HSE run on orthorhombic Ba3MgGe2 (010) surface (Ibam), 15.3-Å-thick slab finished: surface energy σ = 0.40 J/m^2
HISS+SOC run on BaSrMgAs2 (Cmc21) finished: calculated electronic band gap = 1.72 eV
GGA-PBEsol run on monoclinic SrV2MoO8 (C2/m) finished: magnetic moment = 0.15 μB/atom
r²SCAN run on CdHg4S4Te (I-4m2) finished: calculated electronic band gap = 0.00 eV
GGA-PBEsol run on hexagonal La4MnOSe6 (P63mc), strontium atom occupying a lanthanum lattice site (site 1 of 2), site fraction 1/8 finished: substitution energy = 1.19 eV
vdW-DF2 run on δ′-Ti2N (I41/amd), As substituting for Ti, 1 in 20 (remark: doubtful: it includes the strain energy of another functional's geometry) finished: substitution energy = 3.07 eV
r²SCAN run on tetragonal BaZn2InSn (100) surface (P4/nmm), 7.0-Å-thick slab finished: N(E) within ~0.2 eV of E_F = 0.455 states/eV per atom
HSE run on hexagonal LiBaP (11-20) surface (P63/mmc), 11.2-Å-thick slab finished: VBM depth below vacuum = 3.32 eV